Simulation summary

We ran r2SCAN+D3(BJ) on Ti4S5Te3 [P3m1] (+1.2% uniaxial strain along [11-20]) and found that its density of states within about 0.4 eV of the Fermi energy is 0.470 states/eV per atom, its E_strained − E_unstrained is 0.811 meV/atom and its uniaxial tensile stress (negative in compression) is 1.112 GPa. When TaNb5N6 [P-6m2] is calculated with DFT-LDA, the density of states within about 0.4 eV of the Fermi energy is 0.223 states/eV per atom. When Mo6BGe2 [P-31m] is calculated with HSE, the density of states within about 0.4 eV of the Fermi energy is 0.469 states/eV per atom and the largest normal-mode wavenumber at the simulation cell's Brillouin-zone center is 653.1 cm⁻¹. We ran r²SCAN on LaPd2As2 [Fmmm] and found that its density of states within about 0.4 eV of the Fermi energy is 0.325 states/eV per atom and its largest normal-mode wavenumber at the simulation cell's Brillouin-zone center is 232.1 cm⁻¹.